Computed values

Compound	Space group	System	Functional	Remark	Result
pristine Ru(10-10)	-	ordered monolayer of the amine C4H11N (R-NH2 → RNH2*, R = butyl), Γ = 4.36 molecules nm⁻², 1/cell	r²SCAN+rVV10 on rev-vdW-DF2 geometries	this kind of calculation missed its lab check; such changes were mostly too negative	overlayer-induced change in work function ΔW -2.79 eV
GeSe2 in the amorphous state	-	reaction Se-Se + HBr → Se-Br + H-Se of one molecule with one Se-Se bond, at a representative 2.35 Å bond whose attacked Se binds 1 Se and 1 Ge and whose leaving Se binds 1 Se and 1 Ge at 91° to the bond	PBE0-D3(BJ) on r²SCAN+rVV10 geometries	the same calculation in r2SCAN+rVV10 missed its lab check on reaction energies; a learned potential made the glass; includes a lasting rearrangement of the glass	net reaction energy E_rxn (reference: molecule in vacuum and empty glass matrix, negative values favorable) 0.16 eV
regular Si atom (as a self-trapping site) near the interface of SiO2 on Si3N4	-	5.4 Å into the amorphous Si3N4 from interface 1, at a site bonded to 4 N, Fermi level at the VBM of amorphous Si3N4	HISS	one site in one model; the carrier is trapped on other atoms nearby; not converged with the cell's size; not checked against measurements	formation energy of the -2 charge state from the as-built neutral site 8.59 eV
monoclinic Ga2O3	-	Sn-Li pair (Sn_Ga–Li_Ga), charge +1, spin 1, on the Ga site with 4 O at a mean 1.84 Å and the Ga site with 6 O at a mean 2.00 Å, about Cs symmetry, nucleus: Ga with 4 O at 1.81 to 1.89 Å, 1.89 Å from the atom with the most spin, mean of 2 alike	HSE06 hybrid DFT	the sign means little, as η is near 1	⁶⁹Ga quadrupole coupling constant 23.7 MHz; electric field gradient asymmetry parameter 0.98
cubic BAs	F-43m	Ni on B's site, in its lowest form at each charge	r2SCAN meta-GGA	not checked against measurements	triply degenerate eigenvalue of the elastic dipole tensor (q = 0, > 0 for dilatation of the crystal) 9.0 eV
aqueous complex formation ([Ba(H2O)9]^2+ + H3SiO4^- = [Ba(H3SiO4)(H2O)8]^+ + H2O)	-	ligand, in any protonation state: silicate	r²SCAN-D4/SMD//B3LYP-D4 with 12 explicit outer waters	the same calculation in ωB97M-V/SMD missed its lab check; the method's mean absolute error on like measurements is 2.9 log units	log K for binding at 25 °C -5.8
sapphire (Al2O3)	-	vacancy-Hf pair (V_O–Hf_Al), charge -1, spin 1, about C1 symmetry, nucleus: Hf with 5 O at 2.09 to 2.40 Å, part of the defect and with the most spin	HSE06 hybrid DFT	hardly checked against measurements for such a metal; the ground state is unsure; the orbital term is left out, and may be large; the isotropic part lacks core polarization	principal component of A(¹⁷⁷Hf) with the smallest absolute value 10.2 MHz; hafnium-177 hyperfine interaction tensor eigenvalue with the middle absolute value 12.8 MHz; principal component of A(¹⁷⁷Hf) with the largest absolute value 15.7 MHz
clean (100)-oriented TiN surface	-	C atom (in C9H24N3Zr; bonded to 2 H, N and C; C-N 1.47 Å, C-C 1.52 Å) of the adsorbed product of the step Zr(NEtMe)4 → Zr(NEtMe)3* + NEtMe*, adsorbed at an areal density of 0.86/nm²	r²SCAN on r²SCAN+rVV10 geometries	the product may have lower forms; the hole is probably overscreened in this small cell	final-state partial charge on C from Bader analysis, including the charge of the core hole -0.75 e; Bader electron gain ΔN of the adsorbate in response to core ionization (overestimates the transferred charge) 0.69
bare Co(0001)	-	band of the symmetric Co-Cl stretch of Cl bonded to three Co (mixed with the motion of the slab's own bonds; one mode per cell) at the reacting site after the step HfCl4 → HfCl3* + Cl*, 0.8 nm² cell	r²SCAN+rVV10	not checked against measurements; the product may have lower forms	infrared intensity per cell for polarization perpendicular to the surface 1.0 km/mol
gas-phase dissociative ionization e⁻ + SnCl2(SMe2) → SnCl(SMe2)⁺ + Cl + 2 e⁻	-	-	CCSD(T)//ωB97X-D3(BJ)	not checked against measurements	thermodynamic threshold (T = 0 K) 10.21 eV
α-cristobalite SiO2(101) surface with 2.4 OSi(CH3)3 and 2.4 OH groups per nm²	-	C atom (in a molecule with no bond to the surface; bonded to H, 2 C and Zr; one of 5 alike) of intact adsorbed ZrCp(NMe2)3, adsorbed at an areal density of 0.61/nm²	r²SCAN on r²SCAN+rVV10 geometries	one of several forms of this termination	atoms-in-molecules (AIM) charge on C in the ground state -0.10 e; final-state partial charge on C from Bader analysis, including the charge of the core hole -1.27 e; Bader electron gain ΔN of the adsorbate in response to core ionization (overestimates the transferred charge) 0.04; difference between the highest and lowest initial-state C 1s shifts of like atoms 0.08 eV
near-interfacial V_O defect containing 2 added H atoms, a-SiO2 on a-InGaZnO4	-	5.6 Å into the a-SiO2 from interface 1	HSE06 hybrid DFT	one site in one model; includes a wider rearrangement of the stack; an unsure charge correction; the passivant doesn't stay bonded at the defect; not checked against measurements	ΔE of the passivation reaction with H2 molecules as reference, EF = midgap of a-InGaZnO4 (ΔE < 0 exothermic) -2.29 eV